DFT results

At the r2SCAN+rVV10 level, cubic ordered In₀.₇₅Ga₀.₂₅Sb in P-43m shows a V/N of 33.2 Å^3/atom.

At the PBE level, Mn₂AlB₂ MAB phase in Cmmm ([100] axis strained uniaxially by -1.2%) shows a net spin moment of 0.16 μB per atom.